DFT results

At the r²SCAN level, Sr3Zn2Ga2 (C2/m) shows an ε2^inter(0.5 eV) of 49, an ε2^inter(0.75 eV) of 28, an ε2^inter(1 eV) of 20, an ε2^inter(1.25 eV) of 20, an ε2^inter(1.5 eV) of 19 and an ε2^inter(2 eV) of 13.